Computed values

Formula & Space group & Case & Method & Volume [Å³ per atom] \\
\hline
rhombohedral MgLu2HfO6 & R-3, #148 & - & DFT (r2SCAN) & 12.4 \\
HfTi2N2 & C2/m & - & DFT (PBEsol) & 12.1 \\
cubic Tl3VSe4 & I-43m, #217 & - & hybrid DFT (HSE06) & 30.4 \\
orthorhombic TiSi2C3 & Pmm2, #25 & - & DFT (r2SCAN) & 11.3 \\
NiPtAg2O4 & P2/m & -1.5% uniaxial strain along [010] & DFT (PBEsol) & 12.6 \\
trigonal ordered GeS1.5Te0.5 & P3m1, #156 & - & DFT (LDA) & 20.3 \\
orthorhombic MgGa2SnN4 & Pmm2, #25 & - & PET-MAD-S 1.6 (machine-learned potential) & 12.7 \\
tetragonal Al4NPSbAs & I-4, #82 & - & PET-OMat-S (machine-learned potential) & 19.8 \\